Relaxed structures from a DFT study of these cases:
- bulk wurtzite AlN; stress-free
- bulk fcc Al; stress-free
- a shorted capacitor of wurtzite AlN (0001) between Al(111) electrodes; 8 cation planes thick, fcc Al strained to fit the film, abrupt single-domain model

They can include metastable forms, forms that only their symmetry keeps from distorting, and reference structures, such as a clean host or a free molecule. Many lattices were held, and may come from another functional. Learned potentials proposed many of the starting structures, and made any amorphous part.

A periodic stack of film and electrode (101 Al and 55 N atoms), relaxed in r2SCAN+rVV10 with its third lattice vector free:
156
Lattice="-1.5503 8.0558 0 -7.7517 2.6853 0 -1.11 -1.0524 33.0797" pbc="T T T"
Al -4.671 2.736 0.006
Al -1.559 2.759 0.016
Al -3.134 5.443 0.007
N -7.773 2.749 1.856
N -4.684 2.741 1.915
N -1.559 2.747 1.94
N -6.222 5.437 1.874
N -3.126 5.452 1.916
N -7.77 8.123 1.872
N -4.677 8.117 1.873
Al -1.569 0.938 2.417
Al -6.235 3.646 2.432
Al -3.133 3.652 2.416
Al -7.755 6.342 2.429
Al -4.68 6.335 2.446
Al -1.564 6.339 2.433
Al -6.223 9.008 2.443
N -6.227 3.649 4.35
N -1.573 0.949 4.359
N -3.127 3.649 4.361
N -7.766 6.337 4.365
N -4.677 6.333 4.359
N -1.567 6.336 4.351
N -6.224 9.011 4.355
Al -1.572 2.749 4.765
Al -7.765 2.749 4.92
Al -4.68 2.746 4.909
Al -6.217 5.43 4.922
Al -3.12 5.447 4.911
Al -7.776 8.13 4.923
Al -4.682 8.118 4.923
N -4.667 2.745 6.817
N -7.774 2.761 6.822
N -6.232 5.434 6.824
N -3.117 5.432 6.817
N -7.783 8.117 6.824
N -4.671 8.13 6.824
Al -1.572 0.93 7.428
Al -6.221 3.646 7.425
Al -3.153 3.662 7.422
Al -7.746 6.349 7.429
Al -4.672 6.331 7.422
Al -1.575 6.333 7.424
Al -6.225 9.016 7.425
N -1.573 0.968 9.297
N -6.219 3.644 9.305
N -3.116 3.641 9.293
N -7.782 6.326 9.298
N -4.672 6.33 9.302
N -9.326 9.019 9.305
N -6.226 9.012 9.305
Al -4.674 2.744 9.919
Al -1.574 2.75 9.923
Al -7.768 2.75 9.92
Al -6.219 5.43 9.919
Al -3.121 5.44 9.919
Al -7.778 8.126 9.92
Al -4.678 8.118 9.919
N -7.776 2.75 11.795
N -4.671 2.75 11.795
N -1.575 2.75 11.796
N -6.225 5.437 11.794
N -3.124 5.433 11.794
N -7.776 8.12 11.795
N -4.672 8.119 11.794
Al -1.573 0.96 12.418
Al -6.225 3.645 12.414
Al -3.124 3.647 12.422
Al -7.775 6.33 12.416
Al -4.672 6.329 12.418
Al -9.327 9.014 12.42
Al -6.223 9.014 12.417
N -1.573 0.96 14.291
N -6.226 3.644 14.287
N -3.126 3.649 14.297
N -7.776 6.33 14.287
N -4.671 6.33 14.295
N -9.327 9.013 14.296
N -6.224 9.015 14.292
Al -7.774 2.749 14.913
Al -4.678 2.752 14.912
Al -1.574 2.75 14.91
Al -6.226 5.435 14.907
Al -3.124 5.437 14.927
Al -7.775 8.116 14.912
Al -4.672 8.122 14.914
N -7.777 2.745 16.79
N -4.686 2.754 16.787
N -1.578 2.754 16.781
N -6.223 5.437 16.779
N -3.125 5.437 16.819
N -7.772 8.112 16.788
N -4.667 8.129 16.792
Al -4.675 0.96 17.422
Al -1.561 0.976 17.449
Al -3.135 3.636 17.446
Al -6.24 3.654 17.448
Al -7.774 6.314 17.449
Al -4.685 6.343 17.446
Al -9.31 9.009 17.454
Al -7.829 4.683 19.93
Al -2.117 0.227 20.047
Al -7.309 1.97 20.016
Al -2.702 2.906 20.038
Al -5.268 3.81 20.032
Al -3.199 5.598 19.988
Al -5.761 6.505 20.002
Al -8.377 7.347 19.996
Al -4.74 1.108 20.075
Al -1.622 1.708 22.347
Al -4.71 5.31 22.346
Al -7.307 6.194 22.324
Al -4.199 2.616 22.39
Al -6.781 3.508 22.367
Al -2.152 4.408 22.361
Al -2.648 7.08 22.401
Al -5.235 7.978 22.363
Al -7.832 8.883 22.365
Al -8.309 3.234 24.728
Al -6.236 5.003 24.685
Al -8.852 5.898 24.666
Al -4.199 6.802 24.731
Al -6.773 7.714 24.694
Al -9.35 8.577 24.746
Al -3.165 1.434 24.756
Al -5.726 2.336 24.776
Al -3.664 4.104 24.767
Al -7.32 6.2 26.827
Al -2.121 0.287 27.027
Al -7.271 1.997 27.03
Al -3.216 5.59 27.023
Al -4.762 0.984 27.204
Al -2.492 2.963 27.175
Al -5.367 3.935 27.187
Al -7.732 4.282 28.67
Al -5.44 6.762 28.658
Al -8.772 7.523 28.665
Al -2.685 7.077 29.158
Al -5.666 4.95 30.534
Al -9.212 5.338 30.541
Al -7.097 8.231 30.533
Al -2.836 0.28 30.603
Al -6.938 2.552 30.598
Al -2.91 4.951 30.592
Al -4.231 2.593 30.675
N -2.688 -0.074 32.51
N -7.315 2.59 32.502
N -8.888 5.286 32.486
N -5.786 5.269 32.473
N -2.693 5.265 32.497
N -7.322 7.964 32.471
N -4.229 2.593 32.65
Al -1.13 -0.989 32.986
Al -7.339 4.388 33.02
Al -8.873 7.077 33.017
Al -5.783 7.056 33.018
